Computed values

Crystal & Case & Method & Remark & Energy of adsorption on the initially bare film, per H$_2$O (negative when energetically favoured) [eV] \\
\hline
isolated slab with 6 metal-atom layers built from bulk antipolar Pbca Hf$_{0.5}$Zr$_{0.5}$O$_2$ in the (001) orientation & indices defined for lattice constants 10.0, 5.2, 5.1 Å, hafnium and zirconium occupying alternate planes, double-sided adsorption with 5 H$_2$O per side in a 53 Å² cell & one-shot HSE06 on r2SCAN+rVV10 orbitals and geometries & the same calculation in r2SCAN+rVV10 missed its lab check; the bare film is only metastable & -1.312 \\